DFT results

Formula & System & Functional & Remark & Optical relative permittivity parallel to a & Relative permittivity at optical frequencies for E ∥ b & High-frequency relative permittivity parallel to the c axis \\
\hline
perovskite (BaZrO3)_8 cell with La occupying 1 and Li occupying 1 of the Ba positions & lowest-energy configuration found, zero stress, space group Pm, pseudocubic axes with a ≤ b ≤ c & LDA & the same calculation in PBEsol on the r2SCAN+rVV10 structure missed its lab check & 4.88 & 4.86 & 4.89 \\
anatase TiO2 with 1 Dy for Ti and 1 F for O in 16 formula units & lowest arrangement found, stress-free, space group P1, the ideal anatase cell's axes a ≤ b & LDA & the same calculation in PBEsol on the r2SCAN+rVV10 structure missed its lab check; functionals give different space groups & 6.34 & 6.58 & 5.96 \\
(001) TiO2/SnO2 SL (anatase) & alternating layers 5 and 1 cation planes thick, no external stress, I-4m2 structure, ideal anatase setting with a ≤ b & PBEsol on r²SCAN+rVV10 geometries & this method missed its lab check & 6.36 & 6.36 & 5.82 \\
(001) superlattice composed of the perovskites CaTiO3 and CaZrO3 & stress-free P21 phase, 1 cation planes alternating with 1, pseudocubic frame with a ≤ b & LDA & the same calculation in PBEsol on the r2SCAN+rVV10 structure missed its lab check & 5.27 & 5.32 & 5.35 \\
rutile cell of 16 TiO2 formula units in which 1 Nd and 1 Ta occupy Ti sites & lowest-energy configuration in the search, zero-stress geometry, symmetry Cm, a ≤ b along the parent rutile axes & PBEsol on r²SCAN+rVV10 geometries & this method missed its lab check; the rutile cell is partly reconstructed; the rutile cell can't hold a distortion that may lower it & 6.94 & 6.94 & 7.97 \\
rutile cell of 16 TiO2 formula units in which 1 La and 1 P occupy Ti sites & space group P1, lowest-energy configuration sampled, fully relaxed at zero pressure, a ≤ b in the parent rutile frame & PBEsol & the same calculation in PBEsol on the r2SCAN+rVV10 structure missed its lab check; the rutile cell is partly reconstructed; the rutile cell can't hold a distortion that may lower it & 6.12 & 6.28 & 7.05 \\
rutile TiO2 with 3 substitutional B_Ti and 1 interstitial B in 12 formula units & space group P1, lowest-energy configuration sampled, fully relaxed at zero pressure, a ≤ b in the parent rutile frame & PBEsol & the same calculation in PBEsol on the r2SCAN+rVV10 structure missed its lab check; the rutile cell is partly reconstructed; the rutile cell can't hold a distortion that may lower it & 5.83 & 5.49 & 6.40 \\